Formula; Space group; Case; Method; Calculated largest energy gap near the Fermi level [eV]; Calculated energy separation between the highest filled and lowest empty states [eV]
Ga6PAs2Sb3; Cm; neutral Ga vacancy (next to 2 As and 2 Sb), 36-atom cell; hybrid DFT (HSE06); 0.277; 0.000